DFT results

Ga3AlP2As2 (Fmm2), +1.5% biaxial strain in the (100) plane by GGA-PBEsol => E_strain 4.539 meV/atom, half-trace of the in-plane stress tensor (compression negative) 2.416 GPa
intermetallic LiTiRhPb (F-43m) by rVV10 => formation energy per atom -0.34 eV atom⁻¹
InAlB2N4 (P3m1) by DFT-LDA => m_h* (harmonic average over directions) 0.648 m₀, modulus of rigidity (Hill average) 91.96 GPa, Young's modulus E in the Hill approximation 243.7 GPa, single-crystal elastic constant C11 320.6 GPa, single-crystal elastic constant C12 184.8 GPa
gold aluminum telluride AuAlTe2 (I-42d) by r²SCAN => lowest optical-branch frequency at the BZ center (negative for an imaginary mode) 19.98 1/cm
H4MnO2Cl2 (C2/m) by mBJ (remark: not the ground state; doubtful: the differences between the cells may be largely numerical noise or rounding) => CBM effective mass 2.68 m₀
hafnium niobium boride Hf2Nb2B3 (C2/m), biaxially strained by +1% in the (001) plane by optPBE-vdW => DOS near E_F (about ±0.2 eV) 0.478 states/eV per atom
YPd6Sb (P4/mmm) by r²SCAN => DOS near E_F (about ±0.2 eV) 0.422 states/eV per atom
In2Se (P63/mmc), at 4 GPa by HSE => theoretical band gap 0.00 eV
lithium silver lead sulfide LiAgPb2S3 (Cm) by r²SCAN => CBM effective mass 0.29 m₀
Ru3NiGa4 (R-3m) by GGA-PBEsol => DOS near E_F (about ±0.2 eV) 0.334 states/eV per atom
V2Cu3 (I4/mmm) by MS0 (remark: doubtful: it includes the strain energy of another functional's geometry) => formation energy per atom 0.05 eV atom⁻¹
intermetallic Ti3Fe2Co (Cm) by GGA-PBEsol => ρ_calc 6.764 g/cc, mean nearest-neighbour distance 2.484 Å, a 9.456 Å, cell length b 2.989 Å, length of lattice vector c 5.753 Å, conventional-cell β 108.4 deg
LaRuPtSi2 (P4/nmm) by HSE03 => DOS near E_F (about ±0.2 eV) 0.345 states/eV per atom
intermetallic TaVIr2 (P4/mmm), P4/mmm configuration, 100% heteroatomic pairs by SevenNet-l3i5 (machine-learned potential) => cell volume per atom 15.1 Å^3/atom
Sr2Mg2SiGe (Pmma) by HSE (remark: doubtful: it includes the strain energy of another functional's geometry) => energy relative to the P4mm ordering -0.101 meV/atom
MoSi3C4 (Fmm2), Aem2 ordered phase by GGA-PBEsol => formation energy per atom 0.20 eV atom⁻¹
TiMoRu2 (P4/mmm) by TPSS => theoretical band gap 0.00 eV
MgCd3SeTe3 (P3m1) by SCAN => strong optical absorption onset E_onset at 10 μm⁻¹ 2.646 eV, R(589 nm) 24.32 %, index of refraction n for 589 nm light 2.928, optical extinction coefficient at a wavelength of 589 nm 0.211, index of refraction n for 193 nm light 1.709, optical extinction coefficient at a wavelength of 193 nm 2.018
InSeO3H (P-1) by DD-r2SCANH => theoretical band gap 4.43 eV
C6H12Se2 (P-1) by HSE06+D3(BJ) => CBM effective mass 2.40 m₀
CsLaPbF6 (P31c), P3 order with 100% unlike pairs by GGA-PBEsol => cell volume per atom 17.1 Å^3/atom
hafnium tin telluride HfSnTe4 (P-3m1), at 2 GPa by DFT-LDA => DOS near E_F (about ±0.4 eV) 0.404 states/eV per atom
C6H16I2N2Pd (C2/c), at 4 GPa by r²SCAN => theoretical band gap 1.90 eV
cesium barium phosphide CsBaP (F-43m) by HSE => theoretical min. direct gap 1.694 eV, median energy of optical transitions 4.309 eV
lithium tantalum oxide Li3TaO4 (Pmn21), at 7.5 GPa by GGA-PBEsol => CBM effective mass 0.99 m₀
Ag2SbScSe4 (Ama2) by HSE => theoretical min. direct gap 1.132 eV
CaYB2S6 (R-3) by rSCAN (remark: doubtful: it includes the strain energy of another functional's geometry) => formation energy per atom -1.20 eV atom⁻¹
In2PAs (P-3m1) by PET-OMat-S (machine-learned potential) => incompressibility 61 GPa
intermetallic ScNi (Pm-3m) by GGA-PBEsol (remark: without LO-TO splitting) => highest phonon wavenumber at q = 0 (without LO–TO splitting) 199 1/cm
intermetallic Co4Ag3 (R-3m), -1.5% uniaxial deformation along [11-20] by GGA-PBEsol => cell volume per atom 13.2 Å^3/atom
lanthanum platinum aluminum germanide LaPtAlGe (Cmcm) by TM => DOS near E_F (about ±0.2 eV) 0.613 states/eV per atom
intermetallic Ti6IrPt (Pm-3) by r²SCAN => cell volume per atom 15.8 Å^3/atom